Simulation summary

* monoclinic RuTlBr6 (space group C2/m): r²SCAN+rVV10 magnetic moment 0.00 μB/atom
* ZnFeSiO4 (space group Cmcm): r²SCAN+U magnetic moment 0.00 μB/atom